Calculated properties

crystal  case  method  remark  basal-plane static dielectric constant at fixed strain  clamped static relative permittivity along the c axis
Mg/W co-substituted wurtzite GaN with cation-site fractions of 12.5% Mg and 4.17% W  zero stress, one Ga40Mg6W2N48 special quasirandom structure (SQS)  DFT-LDA  not checked against measurements  10.65  12.41